DFT results

Task: estimate the r²SCAN result for Cu2Sb (space group P4/nmm).
Answer: electrical resistivity of a square nanowire 8 nm wide at 300 K (r2SCAN) 21.6 μΩ·cm

Q: What does derived from VASP (r²SCAN) and from harmonic phonons (PBEsol) give for NiPrO3 (space group #167)?
A: The PBEsol harmonic phonon heat capacity per unit volume at 298 K is 3.05 MJ/(m³·K).

Q: What does r²SCAN with independent particles and optB86b-vdW's gap give for monoclinic As2Te3?
A: The ε∞ (IPA) is 48.19 and the polarization-dependent absorption edge shift is 0.16 eV.

Q: What does a calculation of effective masses (r²SCAN on HSE06's structure, without spin-orbit coupling) give for chalcopyrite SnZnAs2 (space group #122)?
A: The energy separation between the VBM and the opposite-spin valence band edge is 0.00 eV and the r2SCAN mean effective mass m* of the heavier carrier type is 0.38 m_e.

Q: What does r²SCAN give for Au2PdO4 (space group #65)?
A: The ΔEf is -0.3 eV/atom.

Q: What does r²SCAN give for Pd2IrLi3 (space group #187)?
A: The electrical resistivity of a square nanowire 8 nm wide at 300 K (r2SCAN) is 8.9 μΩ·cm.

Q: What does anisotropic Eliashberg theory in PBEsol give for Ru2KAs2 (space group #139)?
A: The superconducting transition temperature from anisotropic Eliashberg theory is 0.0 K.

Task: estimate the r²SCAN+U result for Ni2MnFeO6 (space group R3).
Answer: magnetic moment 0.7 μB/atom

Q: What does r²SCAN give for NaN3 (space group R-3m)?
A: The mean atomic volume is 15 Å^3/atom.

Task: estimate the GGA-PBEsol result for SnCaH (space group #129).
Answer: magnetic moment 0.0 μB/atom

Q: What does HSE give for PbAlI5 (space group P4/n)?
A: The theoretical Eg is 2.7 eV.

Q: What does HSE give for SiI2 (space group #166)?
A: The theoretical Eg is 2.2 eV.

Q: What does r²SCAN give for RbCdSb (space group P213)?
A: The magnetic moment is 0.0 μB/atom.

Task: estimate the r²SCAN+rVV10 result for LaAgI4O12 (space group #9).
Answer: mean atomic volume 16 Å^3/atom

Q: What does r²SCAN give for Rh2O3(II)?
A: The mean atomic volume is 10 Å^3/atom.

Task: estimate the r²SCAN+rVV10, for the best-conducting or the mean polarisation result for BaBi3 (space group Pm-3m).
Answer: energy of the lowest-lying plasmon mode for the most conducting or the mean polarization 10.50 eV